Calculated properties

Task: estimate the transition-state theory on HSE06-D3(BJ)//r²SCAN+rVV10 result for the reaction O-Si(SiCl3)Cl2* + tBuOH → O-Si(SiCl3)Cl(OtBu)* + HCl (co-reactant's ligand exchange; following O-H* + Si2Cl6 → O-Si(SiCl3)Cl2* + HCl; the grafted Si is bonded to one O of the surface; SiCl3 = trichlorosilyl) on α-cristobalite SiO2(101) with 4.9 single silanols per nm² (1.63 nm² cell) (remark: r2SCAN+rVV10 missed its lab check on barriers; a higher saddle may lie on the way).
Answer: log10(k/s⁻¹) from the adsorbed state at 100 °C 2.8, log10(k/s⁻¹) from the adsorbed state at 200 °C 4.8, log10(k/s⁻¹) from the adsorbed state at 300 °C 6.1 and log10(k/s⁻¹) from the adsorbed state at 400 °C 7.1